Al2SbAs (R3m) by PBE => calculated band gap 0.41 eV
W2MoS6 (Cm), sheet, 1 layer by HSE06@PBE => calculated band gap 2.45 eV
Al3 N2 P2 Y1 (Cm, No. 8) by HSE06 => calculated band gap 1.48 eV
sodium tantalate (Cmcm, No. 63), (100) facet, film 3.6 angstroms in thickness by PBEsol => calculated band gap 3.01 eV; vs experiment: bulk NaTaO3 (orthorhombic perovskite, Pnma): band gap 4.0 eV